Computed values

formula & theory & r$_{min}$(Pt–C), leaving ligand, reactant [angstrom] & longest Pt-C contact to the leaving ligand before dissociation, in the reactant [angstrom] & total bond order to the leaving ligand (Wiberg-Mayer analysis) & Bader charge of the leaving ligand in the reactant [e] & non-ZPE-corrected dissociation energy to fragments in their unrelaxed geometries [kJ mol⁻¹] \\
\hline
gas-phase reaction PtCpMe3 → PtMe3 + Cp & PBE0-D3(BJ) & 2.315 & 2.320 & 0.82 & -0.19 & 464 \\